{"formula": "C16H10N2", "sg": "P2_1/c, #14", "xc": "r2SCAN+D4", "theoretical density [g cm⁻³]": 1.36, "energy above the convex hull of competing phases [meV/atom]": 387}
{"formula": "Co3 Ga2 Ge2", "sg": "Immm, #71", "xc": "r²SCAN", "theoretical density [g cm⁻³]": 8.43, "energy above the convex hull of competing phases [meV/atom]": 57, "E_coh [eV/atom]": 4.04, "total density of states (TDOS) at EF [per eV per atom]": 0.38}
{"formula": "MoAlB MAB phase", "sg": "Cmcm, #63", "xc": "GGA-PBEsol", "theoretical density [g cm⁻³]": 6.46, "total density of states (TDOS) at EF [per eV per atom]": 0.24, "lab value": "density 6.373 g/cm³"}
{"formula": "silver aluminum ditelluride", "sg": "I-42d, #122", "xc": "r²SCAN", "theoretical density [g cm⁻³]": 5.27, "energy above the convex hull of competing phases [meV/atom]": -46, "E_coh [eV/atom]": 3.19}
{"formula": "Fe1 Ni3 S4", "sg": "C2/m, #12", "xc": "r²SCAN", "theoretical density [g cm⁻³]": 5.20, "energy above the convex hull of competing phases [meV/atom]": 33, "E_coh [eV/atom]": 4.27}
{"formula": "H8 Na1 Ni4", "sg": "C2/m, #12", "xc": "r²SCAN", "theoretical density [g cm⁻³]": 3.60, "energy above the convex hull of competing phases [meV/atom]": 3, "E_coh [eV/atom]": 3.05, "total density of states (TDOS) at EF [per eV per atom]": 0.21}
{"formula": "In5 Sc3", "sg": "Cmmm, #65", "xc": "r²SCAN", "theoretical density [g cm⁻³]": 6.54, "energy above the convex hull of competing phases [meV/atom]": 22, "E_coh [eV/atom]": 3.48, "total density of states (TDOS) at EF [per eV per atom]": 0.45}
{"formula": "naquite (iron monosilicide)", "xc": "r²SCAN", "theoretical density [g cm⁻³]": 6.36, "energy above the convex hull of competing phases [meV/atom]": -18, "E_coh [eV/atom]": 4.94, "total density of states (TDOS) at EF [per eV per atom]": 0.33, "lab value": "density 6.171 g/cm³ (FeSi type, X-ray)"}
{"formula": "Ag1 Hf2 Pd3 Zr6", "sg": "P4/mmm, #123", "xc": "r²SCAN", "theoretical density [g cm⁻³]": 9.14, "energy above the convex hull of competing phases [meV/atom]": -2, "E_coh [eV/atom]": 5.57, "total density of states (TDOS) at EF [per eV per atom]": 0.58}
{"formula": "Fe11 Ga13 O32", "sg": "P-1, #2", "xc": "r2SCAN+U", "theoretical density [g cm⁻³]": 5.74, "energy above the convex hull of competing phases [meV/atom]": 16}
{"formula": "Bi1 Te3 Y4", "sg": "I4/mmm, #139", "xc": "r2SCAN+rVV10", "theoretical density [g cm⁻³]": 6.68, "energy above the convex hull of competing phases [meV/atom]": 18, "E_coh [eV/atom]": 4.89, "total density of states (TDOS) at EF [per eV per atom]": 0.51}
{"formula": "Ni3 Rh13", "sg": "Amm2, #38", "xc": "r²SCAN", "theoretical density [g cm⁻³]": 11.74, "energy above the convex hull of competing phases [meV/atom]": 54, "E_coh [eV/atom]": 5.24, "total density of states (TDOS) at EF [per eV per atom]": 1.31}
{"formula": "Li4TiS4", "sg": "I-42m", "xc": "r²SCAN", "theoretical density [g cm⁻³]": 1.83, "energy above the convex hull of competing phases [meV/atom]": 35, "E_coh [eV/atom]": 4.04}
{"formula": "Sb16 Te3", "sg": "R-3m, #166", "xc": "r2SCAN+rVV10", "theoretical density [g cm⁻³]": 6.50, "energy above the convex hull of competing phases [meV/atom]": 2, "E_coh [eV/atom]": 2.76, "total density of states (TDOS) at EF [per eV per atom]": 0.05}
{"formula": "C2 O6 Rb2 Sr1", "sg": "R-3m, #166", "xc": "r²SCAN", "theoretical density [g cm⁻³]": 3.61, "energy above the convex hull of competing phases [meV/atom]": 5, "E_coh [eV/atom]": 5.38}
{"formula": "Fe6CoAl", "sg": "R-3m", "xc": "r²SCAN", "theoretical density [g cm⁻³]": 7.42, "energy above the convex hull of competing phases [meV/atom]": 31, "E_coh [eV/atom]": 4.67, "total density of states (TDOS) at EF [per eV per atom]": 0.46}
{"formula": "Ba1 Bi2 In1 Li1", "sg": "I-4m2, #119", "xc": "r2SCAN+rVV10", "theoretical density [g cm⁻³]": 7.13, "energy above the convex hull of competing phases [meV/atom]": -23, "E_coh [eV/atom]": 3.03, "total density of states (TDOS) at EF [per eV per atom]": 0.02}
{"formula": "potassium monoferrite", "sg": "Immm, #71", "xc": "r2SCAN+U", "theoretical density [g cm⁻³]": 3.17, "energy above the convex hull of competing phases [meV/atom]": 126}
{"formula": "Cd1 O6 Sr2 Te1", "sg": "C2/m, #12", "xc": "r²SCAN", "theoretical density [g cm⁻³]": 6.16, "energy above the convex hull of competing phases [meV/atom]": 8, "E_coh [eV/atom]": 4.56}
{"formula": "Ge4 Mn4 Nd1 Sm1", "sg": "P4/mmm, #123", "xc": "r²SCAN", "theoretical density [g cm⁻³]": 7.11, "energy above the convex hull of competing phases [meV/atom]": -1, "total density of states (TDOS) at EF [per eV per atom]": 0.46}
{"formula": "Nb5 Se4", "sg": "I4/m, #87", "xc": "r²SCAN", "theoretical density [g cm⁻³]": 7.60, "energy above the convex hull of competing phases [meV/atom]": 12, "E_coh [eV/atom]": 5.50, "total density of states (TDOS) at EF [per eV per atom]": 0.53}
{"formula": "KMgPO4·6H2O", "sg": "Pmn21", "xc": "r²SCAN", "theoretical density [g cm⁻³]": 1.91, "energy above the convex hull of competing phases [meV/atom]": -6, "E_coh [eV/atom]": 4.02}
{"formula": "Fe3 Sn4", "sg": "C2/m, #12", "xc": "r²SCAN", "theoretical density [g cm⁻³]": 8.00, "energy above the convex hull of competing phases [meV/atom]": 117, "E_coh [eV/atom]": 3.75, "total density of states (TDOS) at EF [per eV per atom]": 0.48}
{"formula": "NdMnSi2", "sg": "Cmcm", "xc": "r²SCAN", "theoretical density [g cm⁻³]": 5.72, "energy above the convex hull of competing phases [meV/atom]": -9, "total density of states (TDOS) at EF [per eV per atom]": 0.31}
{"formula": "CsMgI3", "sg": "P63/mmc", "xc": "r2SCAN+rVV10", "theoretical density [g cm⁻³]": 4.46, "energy above the convex hull of competing phases [meV/atom]": -17, "E_coh [eV/atom]": 2.87}
{"formula": "Ba1 O9 V4", "sg": "P2/c, #13", "xc": "r2SCAN+U", "theoretical density [g cm⁻³]": 4.79, "energy above the convex hull of competing phases [meV/atom]": 7}
{"formula": "Y3NiGaS7", "sg": "P63", "xc": "r²SCAN", "theoretical density [g cm⁻³]": 4.20, "energy above the convex hull of competing phases [meV/atom]": 5, "E_coh [eV/atom]": 5.14}
{"formula": "Ca4 Fe9 O17", "sg": "P1, #1", "xc": "r2SCAN+U", "theoretical density [g cm⁻³]": 4.36, "energy above the convex hull of competing phases [meV/atom]": 13}
{"formula": "CdMn2O4", "sg": "I41/amd", "xc": "r²SCAN", "theoretical density [g cm⁻³]": 5.70, "energy above the convex hull of competing phases [meV/atom]": -17, "E_coh [eV/atom]": 4.57}
{"formula": "Zn3BeTe4", "sg": "I-42m", "xc": "r²SCAN", "theoretical density [g cm⁻³]": 5.51, "E_coh [eV/atom]": 2.70}
{"formula": "S1 Te1 Y2", "sg": "R3m, #160", "xc": "r²SCAN", "theoretical density [g cm⁻³]": 5.60, "energy above the convex hull of competing phases [meV/atom]": 15, "E_coh [eV/atom]": 5.30, "total density of states (TDOS) at EF [per eV per atom]": 0.09}
{"formula": "N4 Sc1 Zr3", "sg": "Pm-3m, #221", "xc": "GGA-PBEsol", "theoretical density [g cm⁻³]": 6.69, "energy above the convex hull of competing phases [meV/atom]": 0, "total density of states (TDOS) at EF [per eV per atom]": 0.28}